Calculated properties

Within DFT (r2SCAN), Mg3Ir3Cu2B (space group No. 189) is found to have a colour parameter L* of 75, a colour parameter a* of 0.00, a colour coordinate b* of 2 and a CIE 1976 a,b chroma of 2.
Within DFT (r2SCAN), La2Pd2Cu (space group No. 71) is found to have a colour parameter L* of 75, a colour parameter a* of 6, a colour coordinate b* of 4 and a CIE 1976 a,b chroma of 7.
Within DFT (r2SCAN), ordered CaPd2Ga1.5Al0.5 (space group No. 115) is found to have a colour parameter L* of 89, a colour parameter a* of -2, a colour coordinate b* of 12 and a CIE 1976 a,b chroma of 12.
Within DFT (r2SCAN), Tb5Ge3B (space group P63/mcm) is found to have a colour parameter L* of 73, a colour parameter a* of -1, a colour coordinate b* of 3 and a CIE 1976 a,b chroma of 3.